{"compound": "strontium silver arsenide SrAgAs", "space_group": "P-6m2, No. 187", "method": "PET-OMAD-S (machine-learned potential)", "energy of formation [eV per atom]": -0.75}